Relaxed structures from a DFT study of interstitial H near the interface of Al2O3 on In-terminated InAs(001)

They can include metastable forms and reference structures, such as a clean host or a free molecule. Learned potentials proposed many of the starting structures, and made any amorphous part.

A periodic cell (Al62As40H2In48O104), relaxed in r2SCAN:
256
Lattice="12.2171 0 0 0 12.2171 0 -0.1269 -0.2775 28.9809" pbc="T T T"
In 3.224 5.442 0.025
O 10.162 9.931 0.005
In 2.685 0.191 0.222
In 6.279 8.773 0.466
In 8.954 6.15 0.575
In 11.958 8.912 0.583
In 9.36 11.7 0.737
In 6.047 3.202 0.802
As 1.396 4.199 1.524
As 4.46 7.303 1.648
As 1.476 10.578 1.735
As 4.427 1.433 1.85
As 10.742 1.359 1.897
As 7.404 10.576 2.014
As 7.642 4.613 2.235
As 10.578 7.406 2.187
In 3.011 8.959 3.181
In 2.885 2.954 3.346
In 0.079 5.805 3.273
In 0.041 12.048 3.425
In 9.196 2.882 3.465
In 5.913 6.079 3.524
In 9.014 9.041 3.493
In 5.907 12.133 3.467
As 1.521 7.446 4.805
As 7.555 1.39 4.916
As 4.423 4.433 4.938
As 10.742 4.407 4.935
As 4.444 10.472 4.88
As 10.64 10.561 4.923
As 1.491 1.393 4.957
As 7.509 7.537 5.024
In 6.02 2.926 6.427
In 9.121 5.943 6.384
In 12.172 8.949 6.361
In 2.994 12.038 6.433
In 9.09 12.071 6.444
In 12.173 2.876 6.502
In 2.969 5.996 6.477
In 6.012 9.076 6.504
As 7.58 4.442 7.93
As 10.631 7.458 7.936
As 1.446 10.51 7.918
As 4.531 1.353 7.955
As 10.599 1.375 7.985
As 1.458 4.438 8.004
As 4.538 7.491 7.999
As 7.565 10.58 8.015
In 12.134 12.03 9.448
In 2.999 2.884 9.474
In 9.075 2.923 9.485
In 6.075 5.943 9.504
In 12.101 5.922 9.518
In 9.104 8.989 9.469
In 3.032 9.071 9.458
In 6.054 12.112 9.557
As 1.508 7.487 10.883
As 1.43 1.36 10.977
As 4.55 4.371 10.999
As 7.601 7.466 11.033
As 10.637 10.518 10.99
As 7.58 1.445 11.071
As 10.59 4.375 11.087
As 4.499 10.595 11.059
In 2.987 5.951 12.405
In 0.08 9.037 12.418
In 6.032 8.991 12.523
In 9.142 12.09 12.503
In 2.941 -0.08 12.575
In 12.125 2.8 12.583
In 6.034 2.916 12.649
In 9.126 5.975 12.617
As 4.384 7.505 13.948
As 10.898 7.452 13.896
As 1.478 4.418 13.966
As 7.535 10.624 13.952
As 1.4 10.617 14.08
As 10.712 1.204 14.206
As 4.434 1.41 14.185
As 7.491 4.525 14.191
In 9.307 9.124 15.114
In 8.83 2.59 15.338
In 3.179 3.277 15.561
In 0.072 5.924 15.554
In 5.739 5.956 15.623
H 8.283 7.712 15.6
In 2.928 9.139 15.589
In 5.873 11.91 15.6
O 7.242 1.327 15.927
In 12.034 11.747 15.926
O 11.086 9.895 16.243
O 4.734 10.105 16.166
O 4.017 4.997 16.522
O 11.027 4.966 16.773
O 6.453 7.501 16.871
O 1.439 6.74 17.004
O 3.846 7.685 17.186
Al 5.244 8.726 17.17
O 1.414 0.046 17.333
O 8.604 9.664 17.323
O 2.36 2.631 17.376
O 8.988 2.613 17.395
O 9.848 7.576 17.498
Al 8.056 7.921 17.523
Al 3.074 6.107 17.606
O 1.827 9.616 17.564
Al 7.249 1.356 17.692
O 11.476 1.502 17.746
O 8.216 5.268 17.693
Al 9.888 5.824 17.695
O 5.898 0.163 17.795
Al 10.652 9.176 17.8
Al 0.959 1.628 17.988
Al 1.33 8.071 18.182
O 8.603 0.411 18.402
Al 8.239 3.743 18.525
O 5.955 9.632 18.46
Al 8.76 10.92 18.533
Al 1.942 11.083 18.529
Al 9.974 1.667 18.687
O 6.717 2.792 18.65
O 10.516 10.696 18.779
Al 5.244 11.185 18.841
O 11.963 8.464 18.869
Al 2.894 3.179 18.994
O 2.594 4.911 18.963
O 5.498 5.134 19.349
O 7.628 7.617 19.27
O 3.546 11.155 19.257
O 9.997 5.806 19.45
O 2.415 7.392 19.393
O 1.549 2.168 19.631
O 9.185 2.969 19.825
Al 6.337 6.509 19.861
O 8.127 10.178 19.928
O 0.805 11.551 19.917
Al 5.782 3.543 19.974
O 4.202 2.68 20.085
Al 6.654 9.144 20.123
O 5.261 7.888 20.228
Al 11.206 11.492 20.183
O 10.604 0.917 20.3
O 0.219 6.209 20.338
Al 1.941 5.734 20.443
O 11.508 3.411 20.502
Al 11.603 7.852 20.509
Al 11.123 5.069 20.562
O 5.711 10.831 20.589
Al 9.01 6.636 20.738
Al 3.575 7.924 20.655
O 9.869 8.169 20.876
Al 0.8 2.845 21.087
O 7.424 6.046 21.188
O 2.943 9.437 21.311
Al 4.023 10.867 21.265
Al 10.046 2.372 21.355
Al 8.92 9.723 21.444
Al 1.435 0.01 21.488
O 3.169 0.229 21.52
O 6.692 3.56 21.486
O 3.138 6.462 21.527
O 5.841 1.061 21.614
O 1.723 4.251 21.594
O 10.561 10.56 21.56
Al 4.183 1.722 21.68
O 7.356 8.749 21.849
O 10.098 5.621 21.857
O 0.181 8.368 21.93
O 0.733 1.46 22.159
O 8.705 1.626 22.314
Al 6.434 11.67 22.268
O 8.157 11.094 22.371
Al 7.012 2.136 22.508
O 0.805 10.956 22.468
Al 1.64 9.311 22.634
Al 7.089 5.116 22.662
O 10.886 3.005 22.938
O 4.932 10.924 22.865
O 3.863 2.742 23.006
O 5.321 5.108 23.042
Al 4.052 6.328 23.013
O 4.85 7.839 23.087
Al 11.4 10.811 23.135
O 0.088 5.546 23.345
Al 6.547 8.111 23.309
Al 8.905 0.161 23.409
O 8.515 4.355 23.415
Al 1.552 4.605 23.415
O 10.779 0.249 23.489
Al 10.417 4.91 23.528
Al -0.092 7.37 23.549
O 7.015 0.484 23.727
Al 11.97 1.753 23.709
O 1.603 7.908 23.751
O 7.27 6.592 23.892
Al 4.85 3.71 24.044
O 2.583 10.068 23.953
O 6.473 2.852 24.107
O 2.948 5.491 24.148
O 1.033 3.168 24.292
O 10.532 6.822 24.267
O 11.493 9.484 24.268
Al 3.927 11.069 24.307
O 6.619 9.066 24.846
O 3.922 0.452 24.89
Al 8.301 3.627 24.998
O 8.865 11.412 24.968
Al 2.137 8.836 25.242
O 0.4 1.023 25.339
Al 6.613 1.23 25.294
O 10.035 4.213 25.31
Al 7.453 10.448 25.493
O 4.629 4.388 25.693
Al 7.205 6.342 25.672
O 4.396 10.135 25.698
O 8.256 1.984 25.767
O 3.461 7.779 25.787
Al 1.265 2.526 25.914
Al 3.722 5.961 25.857
Al 10.304 6.891 25.977
O 0.734 7.928 26.045
Al 5.091 8.504 26.018
Al 11.857 9.424 26.028
O 7.263 4.597 26.087
O 5.606 6.807 26.247
O 1.277 10.321 26.224
O 6.462 11.774 26.176
Al 3.929 1.233 26.413
O 5.483 2.044 26.392
O 8.608 7.104 26.428
Al 0.517 11.899 26.516
O 11.175 11.072 26.589
Al 9.494 11.378 26.63
O 2.674 2.276 26.815
Al 10.912 4.127 26.826
Al 5.845 3.733 26.935
O 11.475 5.816 26.861
O 10.643 8.4 26.877
O 8.374 10.002 26.942
Al 5.125 10.967 27.035
O 0.225 3.309 27.078
O 2.41 5.698 27.092
Al 0.848 6.638 27.228
Al 8.618 2.03 27.54
O 4.03 -0.079 27.699
Al 9.047 8.579 27.722
O 5.548 9.362 27.66
O 9.025 0.325 27.865
O 10.098 2.914 27.877
O 0.836 0.455 28.105
O 7.173 2.796 28.147
H 9.391 5.168 28.102
O 4.92 4.212 28.435
O 0.887 7.219 28.846
In 11.981 2.2 28.853
O 7.986 7.712 28.9

A periodic cell (Al124As80H5In96O208, charge +1), relaxed in HSE06:
513
Lattice="12.2171 12.2171 0 -12.2171 12.2171 0 -0.1269 -0.2775 28.9809" pbc="T T T"
In 3.248 5.415 0.038
In -9.538 12.422 0.29
In 2.654 12.448 0.301
In -5.852 8.726 0.383
In 6.288 8.805 0.496
In -0.293 21.253 0.54
In -3.134 6.205 0.597
In -0.232 8.95 0.645
In 9.285 11.796 0.62
In 6.108 15.235 0.602
In -3.294 18.387 0.596
In -2.841 11.693 0.747
In -6.162 15.444 0.832
As 1.392 4.166 1.484
As 1.422 16.522 1.53
As 4.49 19.566 1.599
As 4.466 7.322 1.652
As 1.48 10.609 1.788
As 1.465 22.818 1.776
As -1.492 13.591 1.914
As 10.745 13.564 1.86
As -7.792 13.682 1.881
As 4.385 13.719 1.869
As -4.622 4.604 2.022
As -4.8 10.547 1.989
As 7.414 10.634 1.984
As -1.621 19.671 2.123
As -1.592 7.458 2.259
As -4.596 16.85 2.28
In 3.033 8.974 3.207
In 3.024 21.196 3.183
In 0.121 5.788 3.263
In 9.168 15.164 3.332
In 0.048 18.084 3.301
In 2.87 2.993 3.356
In -6.29 12.125 3.441
In 5.903 12.181 3.436
In 2.88 15.24 3.367
In 5.957 18.272 3.428
In 0.024 24.299 3.437
In 5.893 6.105 3.549
In -3.206 9.066 3.529
In 9.022 9.08 3.451
In 0.023 12.083 3.453
In -3.045 15.101 3.479
As 1.526 7.456 4.802
As 1.524 19.696 4.806
As -1.499 4.41 4.878
As -7.763 10.49 4.87
As 4.461 10.514 4.867
As -1.579 10.584 4.942
As -4.677 13.605 4.921
As 7.572 13.658 4.855
As -1.496 16.646 4.926
As 4.453 16.699 4.913
As -1.594 22.807 4.916
As 4.401 4.462 4.951
As -4.721 7.518 4.989
As 7.51 7.582 4.997
As -10.739 13.641 4.956
As 1.486 13.652 4.951
In -3.091 5.946 6.359
In -0.044 8.956 6.357
In -9.232 12.06 6.418
In 2.992 12.064 6.418
In 9.068 12.115 6.423
In -6.218 15.155 6.417
In 6.033 15.159 6.4
In -3.122 18.19 6.372
In -0.06 21.201 6.356
In -0.082 2.902 6.482
In 2.951 6.018 6.494
In -6.207 9.062 6.478
In 6.007 9.102 6.497
In -3.137 12.085 6.455
In -0.059 15.12 6.493
In 2.982 18.235 6.462
As -1.59 7.462 7.92
As 1.444 10.53 7.901
As -7.708 13.592 7.949
As 4.532 13.595 7.931
As -4.661 16.678 7.914
As 7.582 16.673 7.915
As -1.606 19.701 7.918
As 1.437 22.753 7.907
As 1.423 4.457 7.995
As 4.522 7.521 7.995
As -4.663 10.572 7.991
As 7.549 10.617 7.999
As -1.626 13.615 7.975
As 10.581 13.619 7.981
As 1.462 16.673 7.972
As 4.538 19.719 7.993
In -9.198 9.082 9.436
In -0.09 12.044 9.431
In -0.098 24.269 9.438
In -0.13 5.94 9.527
In -3.121 8.988 9.45
In 3.006 9.087 9.463
In -6.178 12.111 9.519
In -9.25 15.123 9.465
In 2.994 15.118 9.451
In -3.167 15.153 9.464
In 9.062 15.165 9.494
In -0.13 18.147 9.471
In -6.175 18.17 9.494
In 6.077 18.165 9.496
In -3.142 21.229 9.452
In 6.028 12.129 9.552
As 1.499 19.691 10.837
As 1.481 7.51 10.907
As 1.414 1.377 10.977
As -4.609 7.465 11.025
As -1.593 10.526 10.96
As -7.724 10.6 11.025
As 1.414 13.604 10.953
As -4.661 13.661 11.036
As -7.709 16.613 11.005
As -1.642 16.609 11.041
As 4.546 16.593 10.984
As -4.658 19.704 11.015
As -1.609 22.756 10.969
As -1.645 4.403 11.103
As 4.464 10.619 11.059
As 7.554 13.682 11.063
In 0.037 21.219 12.342
In 2.951 5.971 12.44
In 0.028 9.05 12.434
In 2.971 18.167 12.375
In -6.182 9.006 12.484
In 5.987 9.005 12.517
In -3.1 12.083 12.464
In 9.105 12.103 12.488
In -9.253 12.161 12.541
In -0.115 2.81 12.584
In 2.91 12.178 12.57
In -0.123 15.035 12.552
In -6.221 15.118 12.612
In -3.127 18.186 12.561
In -3.096 6.001 12.655
In 6.02 15.152 12.655
As -1.374 19.669 13.838
As -4.703 10.637 13.929
As 7.492 10.637 13.939
As 1.452 16.644 13.936
As 4.378 19.736 13.891
As 1.45 4.415 13.994
As -1.354 7.5 13.968
As 4.362 7.522 13.996
As 1.439 22.762 13.962
As 1.323 10.69 14.068
As -4.744 16.717 14.142
As -1.555 13.441 14.161
As 10.675 13.424 14.197
As -7.746 13.576 14.193
As 4.421 13.638 14.191
As 7.462 16.763 14.218
In -2.964 21.324 15.072
In -2.988 9.164 15.192
In -3.458 14.772 15.332
In 8.779 14.795 15.351
In 3.182 3.217 15.525
In -9.27 9.133 15.546
In 2.905 9.244 15.521
In 3.149 15.515 15.546
In 0.016 18.151 15.49
In 0.053 5.927 15.588
In 5.79 5.943 15.607
In 5.853 11.906 15.621
In 5.68 18.23 15.614
H -4.003 19.944 15.568
H -3.939 7.689 15.678
In -6.321 11.851 15.686
In -0.178 23.839 15.711
In -0.255 11.833 15.947
O -5.012 13.521 16.006
O 7.206 13.534 15.952
O -7.45 10.062 16.11
O 4.685 10.093 16.235
O -1.203 22.081 16.194
O -1.205 9.976 16.308
O 4.064 4.935 16.456
O 3.966 17.245 16.497
O -1.24 17.234 16.724
O -1.259 5.105 16.825
O -5.819 7.496 16.933
O 6.41 7.508 16.874
O 1.374 18.973 16.929
O 1.459 6.645 17.058
O 3.792 19.92 17.111
Al -7.02 8.74 17.202
Al 5.161 8.682 17.223
O -11.062 12.291 17.236
O 3.792 7.618 17.327
O 8.561 9.7 17.329
O -3.917 9.755 17.265
O 1.465 12.228 17.299
O 2.383 2.609 17.363
O -3.153 14.828 17.361
O 2.359 14.832 17.363
O 8.903 14.848 17.407
Al 3.107 5.988 17.535
Al 7.99 7.984 17.54
O 1.839 9.577 17.524
O -2.455 19.81 17.479
O 1.745 21.852 17.473
O -2.43 7.704 17.614
Al -4.234 8.004 17.57
O -4.055 17.433 17.618
Al -2.411 18.055 17.632
Al 2.994 18.355 17.563
O -0.706 13.595 17.677
Al 7.239 13.576 17.714
O -0.77 1.815 17.826
Al -2.359 5.932 17.802
Al -1.422 9.16 17.847
O 5.898 12.354 17.823
Al -4.975 13.494 17.764
Al -1.627 21.404 17.773
Al 0.911 1.685 17.948
O -4.002 5.325 17.872
O -6.218 12.239 17.921
Al 0.995 13.791 17.969
Al 1.25 20.309 18.096
Al 1.476 8.014 18.198
Al -10.37 11.144 18.39
O -3.552 12.607 18.399
O 8.601 12.652 18.423
O 5.922 9.598 18.488
Al -3.546 10.884 18.532
Al 8.738 10.944 18.544
Al 1.95 11.04 18.492
Al -3.962 15.927 18.476
Al -4.008 3.75 18.568
O -6.503 9.594 18.606
Al -2.212 13.866 18.639
Al 9.955 13.941 18.698
O -5.474 14.97 18.658
O 6.71 14.985 18.71
O -1.792 10.584 18.846
O 10.491 10.708 18.754
O -0.309 20.683 18.841
O -0.152 8.42 18.878
Al 5.227 11.155 18.854
O -8.792 11.467 18.905
O 2.563 17.116 18.925
Al 2.93 3.133 18.987
O 2.64 4.883 18.962
Al -7.125 11.197 18.989
Al 2.883 15.392 18.976
O 7.598 7.608 19.282
O -4.625 7.674 19.318
O 3.526 11.088 19.283
O 2.385 19.577 19.251
O -6.69 17.314 19.369
O 5.534 17.324 19.393
O -2.306 18.001 19.389
O -2.133 5.912 19.547
O 1.57 2.155 19.612
O 2.365 7.422 19.575
O 1.557 14.341 19.617
O -3.032 15.153 19.784
O -3.016 3.012 19.853
Al -5.828 6.477 19.878
Al 6.308 6.5 19.883
O 8.097 10.176 19.927
O -11.431 11.547 19.886
O 0.785 11.528 19.856
O -4.193 10.209 19.974
Al -6.397 15.729 19.986
Al 5.778 15.743 20.015
Al 6.63 9.131 20.143
Al 11.2 11.498 20.149
O -7.982 14.852 20.096
O 4.192 14.891 20.071
Al -5.645 9.122 20.191
Al -1.03 11.473 20.159
O 0.169 18.425 20.248
O -6.951 7.785 20.317
O 5.245 7.881 20.264
O -1.563 13.135 20.255
O 10.577 13.126 20.296
O -0.711 15.632 20.336
Al 1.988 5.719 20.441
Al 1.879 17.955 20.375
O 0.248 6.174 20.474
Al -0.571 7.833 20.51
Al -1.139 17.278 20.463
Al -0.629 20.066 20.506
Al 3.551 20.117 20.477
O -0.702 3.384 20.622
Al -1.078 5.041 20.629
O 5.687 10.832 20.62
Al -3.229 18.854 20.701
Al 3.586 7.902 20.801
O -6.687 10.731 20.773
Al -3.164 6.636 20.851
O -2.311 8.171 20.946
O -2.365 20.381 20.871
Al 0.743 15.059 21.029
Al 0.843 2.798 21.077
O -9.265 9.402 21.147
O -4.752 6.032 21.238
O -4.81 18.299 21.217
Al 4.001 10.849 21.279
Al -2.144 14.6 21.285
Al -2.17 2.322 21.36
Al -3.288 9.726 21.443
Al 8.903 9.721 21.43
Al -10.695 12.159 21.43
Al 1.439 12.261 21.388
O 3.074 18.725 21.444
O 3.218 6.345 21.536
O 2.946 9.423 21.454
O 10.554 10.544 21.516
O 3.173 12.44 21.498
O -6.262 13.261 21.549
O -5.478 15.783 21.494
O 6.667 15.761 21.547
O 1.638 16.487 21.524
O 1.759 4.202 21.616
O -1.629 10.584 21.577
O -8.941 12.297 21.607
Al -7.954 13.832 21.649
Al 4.163 13.935 21.645
O 5.822 13.285 21.671
O -2.125 17.825 21.786
O -2.132 5.528 21.945
O -4.846 8.749 21.919
O 7.333 8.771 21.873
Al -8.172 10.621 21.894
O 0.256 20.535 21.886
O 0.177 8.372 21.973
O 0.791 1.392 22.126
O 0.748 13.688 22.121
Al -5.667 11.696 22.222
Al 6.423 11.677 22.289
O 8.697 13.822 22.327
O -3.444 13.867 22.287
O 0.86 11.008 22.418
O -3.986 11.113 22.384
O 8.142 11.099 22.365
O 0.827 23.137 22.448
Al -5.136 14.361 22.497
Al 1.646 21.516 22.454
Al 7.006 14.345 22.579
Al -5.148 5.087 22.694
Al 1.592 9.368 22.747
Al -5.1 17.339 22.668
O -1.251 15.268 22.802
O 4.907 10.935 22.907
O 3.734 14.973 22.928
Al 4.012 18.606 22.914
O -1.341 2.895 23.016
Al 4.112 6.229 23.007
O 4.831 7.785 23.033
O -8.183 14.814 23.033
O 5.264 17.364 22.964
O -7.377 7.875 23.118
Al -0.755 10.915 23.119
O -6.851 17.259 23.082
Al -0.811 22.958 23.07
O -6.959 11.011 23.173
Al 6.512 8.121 23.312
Al 1.441 16.833 23.301
Al 1.575 4.535 23.422
O 0.046 5.406 23.393
Al -0.094 7.207 23.386
Al -5.67 8.084 23.356
Al -3.264 12.418 23.408
Al 8.915 12.352 23.41
O -3.669 16.638 23.433
O 0.075 17.871 23.358
O -3.778 4.232 23.493
Al -1.798 4.658 23.521
O -9.247 10.219 23.5
O 10.809 12.393 23.476
O -1.415 12.533 23.498
Al -1.819 17.236 23.5
O 1.633 7.717 23.595
Al -0.175 1.642 23.689
O -5.105 12.791 23.697
Al -0.234 14.029 23.667
O 7.039 12.705 23.778
Al -0.035 19.666 23.781
O 1.738 20.354 23.756
Al 4.744 15.954 23.9
O -4.988 18.844 23.931
O -4.975 6.551 23.965
O 2.813 17.761 23.982
O 2.534 10.094 24.09
O 6.275 15.025 24.136
O -5.623 15.098 24.125
Al -7.28 15.854 24.075
O -0.75 21.564 24.136
O 2.952 5.485 24.164
O -1.596 7.058 24.222
O 1.093 3.088 24.283
H 2.205 7.459 24.324
O -0.46 9.712 24.308
Al 3.939 11.135 24.345
O 0.997 15.431 24.26
O -1.791 18.976 24.264
Al -8.144 11.214 24.415
O -5.635 9.036 24.909
O 6.491 9.154 24.855
O 8.901 11.35 24.944
O -3.368 11.437 24.982
O 4.234 12.718 24.985
Al -3.896 15.837 24.986
Al 2.583 21.269 25.03
Al -3.894 3.641 25.143
O -8.6 12.664 25.084
O 0.5 0.935 25.293
O -2.184 4.289 25.337
O 0.4 13.307 25.345
Al -5.522 13.46 25.284
Al 6.485 13.485 25.314
O -2.147 16.332 25.274
Al -4.765 10.432 25.487
Al 7.442 10.498 25.512
O 4.468 16.752 25.525
O 3.514 7.821 25.674
Al 2.428 9.291 25.708
O -8.052 10.027 25.728
O -7.542 16.597 25.691
Al 3.309 18.121 25.679
Al -5.008 18.542 25.695
O 0.413 19.782 25.675
O 3.554 19.885 25.719
Al -4.902 6.388 25.768
O -3.93 14.196 25.805
O 8.159 14.227 25.848
Al 1.299 2.463 25.919
Al 3.819 5.975 25.88
Al -1.758 6.973 25.912
O 4.167 10.169 25.855
Al 1.232 14.815 25.892
Al -0.282 21.476 25.868
O 1.399 22.344 25.942
Al 5.137 8.521 26.039
Al -0.228 9.557 26.046
O -5.905 11.707 26.029
Al -1.942 19.112 25.976
O 1.013 8.186 26.113
Al -7.039 8.412 26.113
O -4.926 16.803 26.104
O 6.426 11.778 26.216
O 7.219 16.82 26.172
O 5.602 6.809 26.275
O -6.728 14.245 26.32
O -3.429 7.08 26.428
Al -11.548 11.76 26.388
O -0.857 23.121 26.407
O 1.382 10.575 26.478
Al 9.677 11.177 26.541
Al -8.303 13.507 26.535
Al 3.988 13.527 26.506
O -3.636 19.333 26.456
O -6.331 6.903 26.572
O -1.014 11.162 26.621
Al -2.711 11.38 26.635
Al 0.484 12.08 26.626
O 5.528 14.412 26.574
O -0.547 5.874 26.704
O 2.705 14.582 26.678
Al 5.606 16.199 26.735
O -1.438 8.473 26.823
Al -1.356 16.295 26.822
O -1.594 20.645 26.822
Al -1.267 4.204 26.853
O -3.817 9.984 26.915
O 8.374 9.983 26.91
O -9.53 14.596 26.899
Al -6.336 15.925 26.948
O 0.189 3.238 27.033
Al -7.191 10.946 27.021
O 2.222 17.871 27.047
O -0.934 17.997 27.01
O 2.516 5.817 27.122
Al 5.104 11.013 27.107
O 0.207 15.557 27.087
Al 0.667 18.83 27.143
Al 0.966 6.778 27.206
Al 8.724 14.042 27.564
Al -3.602 14.235 27.576
Al -3.05 8.594 27.692
O -6.695 9.407 27.657
O 5.543 9.385 27.657
O 9.466 12.444 27.697
Al -3.175 20.793 27.722
O -2.157 2.952 27.818
O -8.167 12.154 27.767
O 4.025 12.207 27.762
O -3.238 12.517 27.873
O -2.131 15.123 27.924
O -11.292 12.551 27.983
O -5.082 14.959 28.147
H -3.103 17.283 28.129
H -2.423 5.28 28.198
O 0.851 12.849 28.188
O -7.282 16.412 28.429
O 4.959 16.44 28.358
O 0.868 19.779 28.543
In -0.303 2.072 28.741
O 7.491 13.949 28.743
O 0.888 7.297 28.832
O -4.12 7.724 28.859
O -2.118 9.688 28.944
In -0.23 14.546 28.949
O -4.234 19.965 28.924
O -2.198 21.941 28.915
In 3.143 17.444 28.965
